DFT results

We ran optB88-vdW//rev-vdW-DF2 on the reaction CHNH* → HCN* + H* on Al/Cu-terminated η2-CuAl(001) (axes b < c < a) (remark: not checked against measurements) and found that its surface reaction energy ΔE, each adsorbate in its own cell is 0.58 eV. We ran DFT-PBEsol on a Ba dopant on a Zn site in wurtzite OZn (neutral) and found that its radial distance R of the 3 nearest O atoms from Ba is 2.40 Å, its Ba–O stretching force constant for the 3 nearest O neighbors is 6.2 eV/Å², its separation between barium and its 4th closest neighboring oxygen atom is 2.46 Å and its bond-stretching force constant k between Ba and its 4th closest O atom is 4.7 eV/Å². When the H3PO4-assisted Si(NH2)3-N(SiH3)2 + H2O reaction (aqueous Si–N cleavage, silicon nitride cluster model) (3 further explicit waters, etchant at 1 mol/L, associative path) is calculated with LC-ωPBE-D3(BJ)/SMD//B3LYP-D4 (remark: this method missed its lab check; probably overstates the barrier, as another protonated group would leave first; another of the molecules may react from a side branch more easily; ωB97M-V's Si-N barriers are far below those from measured etch rates), the Gibbs energy of activation at 25 °C taken as the largest increase from the reactants or any preceding minimum is 63.0 kJ mol⁻¹ and the log10 of the Eyring rate constant per bond (s⁻¹) at 25 °C and 1 M etchant is 1.8. When HfHCl2* → HfHCl* + Cl* on Hf/N-terminated HfN(100) is calculated with r²SCAN+rVV10//rev-vdW-DF2 (remark: this method puts whole depositions too far uphill), the surface reaction energy ΔE, each adsorbate in its own cell is 0.24 eV. We ran LAK on r²SCAN geometries on an O atom (bonded to 3 Ga; 3.59 Å from the defect) at interstitial H (charge -1; as a hydroxyl; nearest metals Ga at 2.4 Å, Zn at 2.6 Å, In at 3.0 Å, Ga at 3.1 Å and Ga at 3.5 Å) in non-crystalline In–Ga–Zn oxide with [In]:[Ga]:[Zn] = 1:2:1 (remark: such values missed their lab check; a learned potential made the glass; it may ionize in a larger cell; metals trap two of the electrons, and in HSE06 such forms are almost never as stable as charge +1) and found that its C_Q (e²qQ/h) of ¹⁷O is 4.05 MHz. When an Au dopant on an Al site in Al7N8Sc (space group Cm) (an ordered alloy, on the 2a site with 4 N neighbours at a mean 1.91 Å) is calculated with DFT-HSE06, the d_min(Au–N), q = +4 is 2.01 Å, the Δr(Au) from the lattice site, q = +4 is 0.68 Å, the d_min(Au–N), q = +1 is 2.11 Å, the Δr(Au) from the lattice site, q = +1 is 0.32 Å, the d_min(Au–N), q = 0 is 2.13 Å and the Δr(Au) from the lattice site, q = 0 is 0.30 Å. When an O atom (bonded to 4 In; 3.11 Å from the defect) at an O vacancy (charge 0; the missing O was bonded to 4 In; nearest metals In at 1.7 Å, In at 2.2 Å, In at 2.4 Å, In at 2.8 Å and In at 3.3 Å) in amorphous ternary oxide containing indium and gallium in a mole ratio of 3 to 1 is calculated with HSE06 on r²SCAN geometries (remark: such values missed their lab check; a learned potential made the glass; it may ionize in a larger cell), the C_Q (e²qQ/h) of ¹⁷O is 3.81 MHz. When the band of the antisymmetric N-C stretch of CH3 bonded to N (mixed with the rock of CH3 bonded to N; the higher in wavenumber of 2 such; one mode per cell) at the reacting site after the step SiMe3* → SiMe2* + Me* (earlier: SiMe3(NMe2) dissociates at its bond to NMe2) on adsorbate-free Al(111) (1.1 nm² cell) is calculated with rev-vdW-DF2 (remark: not checked against measurements; the product may have lower forms), the surface-normal component of the infrared intensity per cell is 0.0 km/mol. We ran r²SCAN+rVV10 on the Si interstitial in CdMg3Te4 (space group P-43m) (an ordered alloy) and found that its d_min(Si–Te), q = +2 is 2.93 Å, its d_min(Si–Cd), q = +1 is 2.63 Å, its d_min(Si–Cd), q = -1 is 2.49 Å and its d_min(Si–Cd), q = -2 is 2.47 Å. We ran DFT-HSE06 on Zr-site Co in free-standing 1T-ZrS2 single layer (remark: a hybrid suits the metal reservoir poorly; a lower bound, as the guest's own compounds aren't counted; not checked against measurements) and found that its defect formation energy in the neutral charge state, Zr-rich limit, hcp Co reference is 5.42 eV and its defect formation energy in the neutral charge state, S-rich limit, hcp Co reference is 0.13 eV. We ran DFT-HSE06 on the Pt interstitial in alpha-CaF2 (with the pure elements as reservoirs) (remark: a lower state may be missing; a hybrid suits this metal reservoir poorly; not checked against measurements) and found that its defect formation enthalpy with the Fermi energy at midgap is 6.52 eV, its most stable charge state with the Fermi level at midgap is 1 e, its E_form at the VBM (q = +2) is -2.06 eV, its E_form at the VBM (q = +1) is 1.80 eV, its E_form at the VBM (q = 0) is 6.56 eV and its E_form at the VBM (q = -2) is 19.76 eV. When the H interstitial in BN (space group F-43m) (net spin 1 μB at charge 0 and 0 μB at charge -1, in a metastable form at charge 0) is calculated with DFT-r2SCAN (remark: such barriers missed their lab check, and real ones can be far lower), the classical electron capture barrier at charge 0 from the configuration coordinate diagram is 0.47 eV, the Marcus barrier height for electron trapping at the defect with charge 0 is 0.04 eV and the E_b (Marcus), hole capture, q = -1 is 0.60 eV.